Simulation summary

Calculations on the etch step (*O)3SiCl + HF(g) + HF(g) → (*O)2SiClF + *OH + HF(g) (HF breaking the Si-O back bond, with a second HF as the proton's relay) on Cl-terminated α-cristobalite SiO2(101) (4.9 Cl nm⁻²) (cell area 1.63 nm²) with r2SCAN+rVV10 yield a shift in the out-of-plane dipole per cell relative to the pre-step surface (positive toward vacuum, after reaction and loss of any volatile product) of 0.06 e Å.

Calculations on the etch step *AsH2 + *AsH → *As + AsH3(g) (AsH3 forming from AsH2 and a neighbouring AsH; once the site has reacted with 3 HCl) on uncovered GaAs (110) crystal face (cell area 1.35 nm²) with r2SCAN+rVV10 (remark: the product's form varies between like surfaces) yield a shift in the out-of-plane dipole per cell relative to the pre-step surface (positive toward vacuum, after reaction and loss of any volatile product) of -0.23 e Å.